compound	case	functional	wavenumber ν̃ of the lowest of three localised phosphorus vibrations in a static lattice [cm⁻¹]	ν_mid(P) (middle of 3 modes, fixed host) [cm⁻¹]	frequency ν of the stiffest of the three localized P modes with the host held fixed [cm⁻¹]
subsurface P interstitial in Pd(111)	1.7 P/nm², most stable site at depth ≤ 2.15 Å	rev-vdW-DF2	355	359	430